Formula	Symmetry	Case	Functional	Theoretical bandgap energy [eV]
(100) ScTe<sub>4</sub> surface	P4/mcc	film thickness 12.6 Å	HISS+SOC	0.97